Calculated properties

## cubic diamond (carbon), beryllium substitutional, charge +1, spin 3/2, about Td symmetry, nucleus: C with 4 C at 1.53 to 1.54 Å, 5.05 Å from the atom with the most spin, mean of 12 alike
hybrid DFT (HSE06) results
isotropic ¹³C hyperfine coupling a: 0.54 MHz
axial ¹³C hyperfine coupling b (A∥ = a + 2b): 0.55 MHz
net spin on the atom (in its Voronoi cell): 0.009 electrons
net p spin on the atom (in its PAW sphere): 0.007 electrons

## amorphous indium gallium zinc oxide with an atomic ratio of In:Ga:Zn = 3:1:1, In atom (bonded to 5 O; 3.04 Å from the defect) at an O vacancy holding two H (charge 0; as two H on metals; the missing O was bonded to 3 In and 1 Zn; nearest metals In at 2.1 Å, In at 2.1 Å, Zn at 2.3 Å, In at 2.5 Å and Zn at 2.9 Å)
LAK on r²SCAN geometries results
remark: such values missed their lab check, which had only other elements; a learned potential made the glass
quadrupole coupling C_Q of ¹¹⁵In: -155 MHz

## the aqueous cleavage of the Si-O bond of Si(CH3)2-O in the ring Si(CH3)2O(SiH2O) (a cluster model of a low-k organosilicate) by water (helped by H3PO4), 3 further explicit waters, etchant at 1 mol/L, associative path
ωB97M-V/SMD//B3LYP-D4 results
remark: this method missed its lab check
Gibbs energy barrier at 25 °C (largest rise from the reactants or any minimum reached first): 46.8 kJ/mol
log10 of the Eyring rate per bond in s⁻¹ (25 °C, 1 mol/L of etchant): 4.6
log10 of the second-order Eyring rate constant per bond in L mol⁻¹ s⁻¹ (25 °C, dilute limit): 4.6

## Si–H bond cleavage in the silicon cluster model SiH2(SiH3)-H by NH2O⁻ in aqueous solution, 3 further explicit waters, etchant at 1 mol/L, associative path
ωB97M-V/C-PCM//B3LYP-D4 results
remark: this method missed its lab check; the change with temperature is unreliable
log10 of the Eyring rate per bond in s⁻¹ (80 °C, 1 mol/L of etchant): 2.2

## gaseous ZnH(NiPr2), name: (diisopropylamido)hydridozinc
G0W0@ωB97X-D3(BJ)//ωB97X-D3(BJ) results
remark: not checked against measurements
binding energy of occupied level 20 (counted from the highest, with levels of like energy grouped): 18.5 eV
binding energy of occupied level 21 (counted from the highest, with levels of like energy grouped): 19.4 eV
binding energy of occupied level 22 (counted from the highest, with levels of like energy grouped): 22.3 eV
binding energy of occupied level 23 (counted from the highest, with levels of like energy grouped): 22.9 eV
binding energy of occupied level 24 (counted from the highest, with levels of like energy grouped): 24.9 eV
binding energy of occupied level 25 (counted from the highest, with levels of like energy grouped): 27.2 eV

## gaseous SnF4(NHMe2), name: (dimethylamine)tetrafluorotin
G0W0@ωB97X-D3(BJ)//ωB97X-D3(BJ) results
remark: not checked against measurements
binding energy of occupied level 14 (counted from the highest, with levels of like energy grouped): 18.5 eV
binding energy of occupied level 15 (counted from the highest, with levels of like energy grouped): 19.1 eV
binding energy of occupied level 16 (counted from the highest, with levels of like energy grouped): 22.9 eV
binding energy of occupied level 17 (counted from the highest, with levels of like energy grouped): 24.6 eV
binding energy of occupied level 18 (counted from the highest, with levels of like energy grouped): 30.5 eV
binding energy of occupied level 19 (counted from the highest, with levels of like energy grouped): 35.4 eV

## monoclinic hafnia, sulfur-on-oxygen substitution adjacent to a fluorine-on-oxygen substitution, charge 0, spin 1/2, on the O site with 3 Hf at a mean 2.08 Å and the O site with 3 Hf at a mean 2.08 Å, about C1 symmetry, nucleus: Hf with 7 O at 2.05 to 2.26 Å, 3.17 Å from the atom with the most spin
r²SCAN on HSE06 geometries results
remark: hardly checked against measurements for such a metal; this charge is never the stable one; the orbital term is left out, and may be large; the isotropic part lacks core polarization
isotropic ¹⁷⁷Hf hyperfine coupling a: -26.2 MHz
axial ¹⁷⁷Hf hyperfine coupling b (A∥ = a + 2b): 4.27 MHz

## aluminum nitride (AlN) (No. 186), V substituting for Al at an a-type threading edge dislocation (TED), Burgers vector 1/3⟨11-20⟩, line along [0001], glide plane (1-100), core structure: 4 ring, one defect per 10.0 Å of line
DFT (r2SCAN) results
remark: not checked against measurements
transition level above the bulk valence band (+2/+1, at the core): 1.20 eV
transition level above the bulk valence band (+1/0, at the core): 1.70 eV
transition level above the bulk valence band (0/-1, at the core): 2.92 eV
transition level above the bulk valence band (+2/+1, in the bulk): 1.16 eV
transition level above the bulk valence band (+1/0, in the bulk): 2.00 eV
transition level above the bulk valence band (0/-1, in the bulk): 4.18 eV